Task: estimate the HSE06 result for ordered HgSi0.25Ge0.75 (No. 160) (remark: doubtful: it includes the strain energy of another functional's geometry).
Answer: formation energy 0.31 eV per atom

Task: estimate the r2SCAN result for Ni3In2Bi (P6/mmm) (P6/mmm order with 33% unlike pairs).
Answer: formation energy -0.09 eV per atom

Task: estimate the PBEsol+SOC result for Pb3Cd2S5 (No. 139) (remark: doubtful: it includes the strain energy of another functional's geometry).
Answer: formation energy -0.46 eV per atom

Task: estimate the SOGGA result for RuAg2O2F4 (No. 12) (remark: doubtful: it includes the strain energy of another functional's geometry).
Answer: formation energy -1.07 eV per atom